Zr3CN2 in C2/m, +2% uniaxial strain along [100] by PBE -> lattice constant a 17.35 Å, lattice constant b 3.265 Å, lattice constant c 5.657 Å, density 6.909 g/cm³, mean distance to the nearest neighbour 2.305 Å, shortest distance from C to its first shell of neighbours 2.293 Å